Calculated properties

DFT-r2SCAN predicts that PbCuPuS3 [P2_1/m, #11] has a number of 6s electrons per lead atom in filled states of 1.9, a mean energy of the filled lead 6s states measured from the valence band edge of -8.08 eV, a number of 6p electrons per lead atom in filled states of 1.4, a number of 3d electrons per copper atom in filled states of 9.7, a mean energy of the filled copper 3d states measured from the valence band edge of -2.57 eV and a number of 6d electrons per plutonium atom in filled states of 2.2.

DFT-r2SCAN gives Pd$_8$BAs$_2$ [#12] a number of 4p electrons per arsenic atom in filled states of 3.4 and an occupied As 4p band center relative to the Fermi level of -5.01 eV.

DFT-r2SCAN gives NbNi2Pt8 [C2/m] a number of 4d electrons per niobium atom in filled states of 4.0, an occupied Nb 4d band center relative to the Fermi level of -3.78 eV, a number of 3d electrons per nickel atom in filled states of 8.7, an occupied Ni 3d band center relative to the Fermi level of -2.04 eV, a number of 5d electrons per platinum atom in filled states of 8.9 and an occupied Pt 5d band center relative to the Fermi level of -3.65 eV.

DFT-r2SCAN predicts that Sr$_8$InGa$_2$ [#44] has a number of 5s electrons per indium atom in filled states of 1.6, an occupied In 5s band center relative to the Fermi level of -5.17 eV, a number of 5p electrons per indium atom in filled states of 3.9, an occupied In 5p band center relative to the Fermi level of -0.99 eV, a number of 4s electrons per gallium atom in filled states of 1.7 and an occupied Ga 4s band center relative to the Fermi level of -5.52 eV.

DFT-r2SCAN predicts that La$_6$Ga$_5$Al [#71] has a number of 4p electrons per gallium atom in filled states of 1.9, an occupied Ga 4p band center relative to the Fermi level of -1.41 eV, a number of 3p electrons per aluminum atom in filled states of 1.9 and an occupied Al 3p band center relative to the Fermi level of -1.42 eV.

r2SCAN+rVV10 predicts that ordered YSb$_{0.8}$As$_{0.2}$ [#139] has a number of 4d electrons per yttrium atom in filled states of 2.0, a number of 5s electrons per antimony atom in filled states of 1.5, an occupied Sb 5s band center relative to the Fermi level of -9.10 eV, a number of 5p electrons per antimony atom in filled states of 3.9, an occupied Sb 5p band center relative to the Fermi level of -2.24 eV and a number of 4s electrons per arsenic atom in filled states of 1.6.

DFT-r2SCAN predicts that TaRhGa [#187] has a number of 4p electrons per gallium atom in filled states of 2.4 and an occupied Ga 4p band center relative to the Fermi level of -3.56 eV.

DFT-r2SCAN predicts that Pd$_2$Au$_8$Sn [#12] has a number of 4d electrons per palladium atom in filled states of 9.5, an occupied Pd 4d band center relative to the Fermi level of -2.18 eV, a number of 5d electrons per gold atom in filled states of 9.7, an occupied Au 5d band center relative to the Fermi level of -4.43 eV, a number of 5s electrons per tin atom in filled states of 1.7 and an occupied Sn 5s band center relative to the Fermi level of -7.49 eV.

DFT-r2SCAN gives Zr$_2$RhAu [#123] a number of 4d electrons per zirconium atom in filled states of 3.0, an occupied Zr 4d band center relative to the Fermi level of -2.47 eV, a number of 4d electrons per rhodium atom in filled states of 8.3, an occupied Rh 4d band center relative to the Fermi level of -3.22 eV, a number of 5d electrons per gold atom in filled states of 9.5 and an occupied Au 5d band center relative to the Fermi level of -5.24 eV.

DFT-r2SCAN predicts that Ti$_4$AlC$_2$Se [#187] has a number of 4p electrons per selenium atom in filled states of 4.6 and an occupied Se 4p band center relative to the Fermi level of -4.78 eV.

DFT-r2SCAN gives CaPtAl$_4$Ge$_2$ [#166] a number of 4p electrons per germanium atom in filled states of 3.5 and an occupied Ge 4p band center relative to the Fermi level of -2.39 eV.

r2SCAN+rVV10 predicts that Ba6P2NS [P21/c] has a number of 5p electrons per barium atom in filled states of 6.0, an occupied Ba 5p band center relative to the Fermi level of -14.18 eV, a number of 3p electrons per phosphorus atom in filled states of 4.8, an occupied P 3p band center relative to the Fermi level of -2.12 eV, a number of 2p electrons per nitrogen atom in filled states of 4.8 and an occupied N 2p band center relative to the Fermi level of -1.85 eV.

r2SCAN+U gives Cu$_3$SnO$_4$ [#121] a number of 3d electrons per copper atom in filled states of 9.6, an occupied Cu 3d band center relative to the Fermi level of -2.17 eV, a number of 5s electrons per tin atom in filled states of 0.7, an occupied Sn 5s band center relative to the Fermi level of -7.89 eV, a number of 5p electrons per tin atom in filled states of 1.0 and an occupied Sn 5p band center relative to the Fermi level of -5.47 eV.

DFT-r2SCAN predicts that CaAuAl$_6$ [#123] has a number of 5d electrons per gold atom in filled states of 9.5, an occupied Au 5d band center relative to the Fermi level of -6.54 eV, a number of 3p electrons per aluminum atom in filled states of 2.4 and an occupied Al 3p band center relative to the Fermi level of -3.47 eV.

DFT-r2SCAN predicts that Ti$_6$AuGa [#200] has a number of 3d electrons per titanium atom in filled states of 3.0, an occupied Ti 3d band center relative to the Fermi level of -1.13 eV, a number of 5d electrons per gold atom in filled states of 9.4, an occupied Au 5d band center relative to the Fermi level of -5.57 eV, a number of 4s electrons per gallium atom in filled states of 1.2 and an occupied Ga 4s band center relative to the Fermi level of -6.92 eV.

r2SCAN+rVV10 predicts that Rb$_3$HClF [#11] has a number of 4p electrons per rubidium atom in filled states of 6.0, a mean energy of the filled rubidium 4p states measured from the valence band edge of -10.13 eV, a number of 1s electrons per hydrogen atom in filled states of 1.6, a mean energy of the filled hydrogen 1s states measured from the valence band edge of -0.16 eV, a number of 3p electrons per chlorine atom in filled states of 5.8 and a mean energy of the filled chlorine 3p states measured from the valence band edge of -2.47 eV.

DFT-r2SCAN gives Ni6AlSb [P4/mmm] a number of 3d electrons per nickel atom in filled states of 8.9, an occupied Ni 3d band center relative to the Fermi level of -1.98 eV, a number of 3p electrons per aluminum atom in filled states of 2.4, an occupied Al 3p band center relative to the Fermi level of -4.29 eV, a number of 5s electrons per antimony atom in filled states of 1.6 and an occupied Sb 5s band center relative to the Fermi level of -10.91 eV.

r2SCAN+U gives Cu2FeF9 [P-3m1] a number of 3d electrons per copper atom in filled states of 8.6, a mean energy of the filled copper 3d states measured from the valence band edge of -4.53 eV, a number of 3d electrons per iron atom in filled states of 5.5, a mean energy of the filled iron 3d states measured from the valence band edge of -4.69 eV, a number of 2p electrons per fluorine atom in filled states of 5.7 and a mean energy of the filled fluorine 2p states measured from the valence band edge of -1.67 eV.

DFT-r2SCAN gives La$_2$Cu$_4$ZnAl$_3$ [#115] a number of 3d electrons per zinc atom in filled states of 10, an occupied Zn 3d band center relative to the Fermi level of -7.32 eV, a number of 3p electrons per aluminum atom in filled states of 2.6 and an occupied Al 3p band center relative to the Fermi level of -2.34 eV.

DFT-r2SCAN predicts that Hf15In4Al [P4/mmm] has a number of 5d electrons per hafnium atom in filled states of 3.1, an occupied Hf 5d band center relative to the Fermi level of -1.64 eV, a number of 5s electrons per indium atom in filled states of 1.0, an occupied In 5s band center relative to the Fermi level of -6.60 eV, a number of 5p electrons per indium atom in filled states of 2.5 and an occupied In 5p band center relative to the Fermi level of -2.78 eV.

DFT-r2SCAN predicts that Mo$_2$Fe$_5$SiB$_2$ [#127] has a number of 4d electrons per molybdenum atom in filled states of 5.2, an occupied Mo 4d band center relative to the Fermi level of -3.12 eV, a number of 3d electrons per iron atom in filled states of 6.9, an occupied Fe 3d band center relative to the Fermi level of -2.44 eV, a number of 3p electrons per silicon atom in filled states of 2.9 and an occupied Si 3p band center relative to the Fermi level of -4.86 eV.

DFT-r2SCAN predicts that Fe$_4$AgAl$_5$ [#123] has a number of 3d electrons per iron atom in filled states of 7.0, an occupied Fe 3d band center relative to the Fermi level of -2.23 eV, a number of 4d electrons per silver atom in filled states of 9.7, an occupied Ag 4d band center relative to the Fermi level of -6.15 eV, a number of 3p electrons per aluminum atom in filled states of 2.4 and an occupied Al 3p band center relative to the Fermi level of -4.20 eV.

DFT-r2SCAN predicts that YCo$_2$Zn$_4$ [#139] has a number of 4d electrons per yttrium atom in filled states of 3.0, an occupied Y 4d band center relative to the Fermi level of -2.61 eV, a number of 3d electrons per cobalt atom in filled states of 7.9, an occupied Co 3d band center relative to the Fermi level of -2.27 eV, a number of 3d electrons per zinc atom in filled states of 9.9 and an occupied Zn 3d band center relative to the Fermi level of -7.49 eV.

DFT-r2SCAN predicts that Sc$_3$Rh$_5$B$_2$ [#127] has a number of 3d electrons per scandium atom in filled states of 1.8, an occupied Sc 3d band center relative to the Fermi level of -2.44 eV, a number of 4d electrons per rhodium atom in filled states of 8.3, an occupied Rh 4d band center relative to the Fermi level of -3.06 eV, a number of 2p electrons per boron atom in filled states of 2.5 and an occupied B 2p band center relative to the Fermi level of -4.38 eV.